Calculated properties

With PET-MAD-S 1.6 (machine-learned potential), we obtain for Al$_{4}$Ag$_{5}$ (P6$_{3}$/mcm) a total energy with respect to the P-1 structure of 64.45 meV per atom.